At the HSEsol level, an InAg₄Au(11-20) slab [P3m1, trigonal] (8.9 Å slab) shows a work function Φ of 4.18 eV.
Measurements on undoped GaInO3 (β-Ga2O3 type, C2/m) find a band gap of 3.3 eV (approximate). According to TASK, In-site Ni in hexagonal GaInO₃ [P6₃/mmc, hexagonal] (on 1 of 6 sublattice sites) has a calculated width of the largest electronic gap close to EF of 1.768 eV.
According to DFT-LDA, W2FeB2 [P4/mbm] (remark: doubtful: it includes the strain energy of another functional's geometry) has a formation energy of -0.45 eV/atom.
According to HSE06 hybrid DFT, GaAl2P2As [Cm] has a calculated width of the largest electronic gap close to EF of 2.150 eV and a calculated E_LUMO − E_HOMO of 2.150 eV.